First-principles data

formula; symmetry; method; calculated bandgap [eV]
Cd5Zn2Te7; Imm2; hybrid DFT (HSE06); 1.76